Task: estimate the DFT-HSE06 result for a palladium-for-platinum substitution (Pd_{Pt}) in YPt2B [P3212] (substituted fraction x = 1/18).
Answer: computed energy gap between occupied and unoccupied states 0.000 eV

Task: estimate the PET-MAD-S 1.6+D3(BJ) (machine-learned potential) result for a neutral silver monovacancy (V_{Ag}) in CaYAgS3 [P21/m] (24-atom simulation cell, with respect to the elemental phases).
Answer: ΔE_f 0.3 eV

Task: estimate the rev-vdW-DF2 result for a neutral native selenium interstitial (Se_{i}) in Y4TeSe2 [R-3m] (periodic cell with 28 atoms).
Answer: near-Fermi-level density of states (DOS, window half-width ≈ 0.4 eV) 0.501 states/eV per atom

Task: estimate the DFT-HSE06 result for a neutral carbon monovacancy (V_{C}) (site 3 of 4) in ordered W1.5Mo0.5C [P2/m] (periodic cell with 36 atoms).
Answer: near-Fermi-level density of states (DOS, window half-width ≈ 0.4 eV) 0.398 states/eV per atom

Q: What does DFT-HSE06 give for MgCuAs [P3m1]?
A: The computed band gap is 0.0 eV.

Q: What does r²SCAN+rVV10 give for the (100) surface of CoNi2Si6 [C2/m] (7.6 Å film)?
A: The near-Fermi-level density of states (DOS, window half-width ≈ 0.2 eV) is 0.237 states/eV per atom.

Q: What does DFT-HSE06 give for the (100) facet of Ba2AgSbO6 [I4/m] (film thickness 8.4 Å)?
A: The ionisation energy is 6.5 eV.

Q: What does DFT-r2SCAN give for a rhodium-for-cobalt substitution (Rh_{Co}) in SrIrCoSi2 [I-4m2] (substituted fraction x = 1/5)?
A: The energy of substitution is -1.3 eV.